DFT results

Formula; Case; Theory; Remark; Initial-state O 1s core-level binding energy shift relative to the O average in the defect-free film [eV]; O 1s binding energy shift without final-state effects, relative to the same atom in the absence of the defect [eV]
amorphous InGaZnO4 with a low mass density of 5.53 g cm⁻³; "O atom (bonded to 1 In, 1 Ga and 1 Zn; 3.54 Å from the defect) at interstitial H (charge +1; as a hydroxyl; nearest metals Zn at 2.5 Å, Ga at 2.5 Å, Zn at 2.5 Å, Ga at 2.7 Å and Zn at 3.0 Å)"; r2SCAN; "not checked against measurements; a learned potential made the glass; without the cell's charged background, about 0.2 eV higher per unit of positive charge; with the core hole its sign may differ"; 0.06; 0.15